Computed values

Formula	Space group	Case	Theory	Ionization energy [eV]
potassium hexafluorophosphate (KPF₆)	R3̄	(112̄0) surface, 14.6 Å thick film	PBEsol+D3	9.12
InAlAs₂ (indium aluminum arsenide)	P3m1	(112̄0) surface, 8.3 Å thick film	DFT-PBEsol	5.31
distrontium divanadate (Sr₂V₂O₇)	C2/m	(110) surface, 11.8 Å thick film	HISS+SOC	7.81
MgBaAsF (100) surface	P4/nmm	13.1 Å thick film	DFT-r2SCAN	3.83
dicesium cerium hexachloride (Cs₂CeCl₆)	Fm3̄m	(111) surface, 18.3 Å thick film	r2SCAN+D4	7.31
Rb₃Li₂I₅ (rubidium lithium iodide)	Immm	(010) surface, 9.1 Å thick film	DFT-PBEsol	5.21
SrH₂PbO₂Br₂ (010) surface	Cm	8.1 Å thick film	sX-LDA	6.35
PtTl₂Cl₅Br (100) surface	I4mm	13.8 Å thick film	HISS	8.16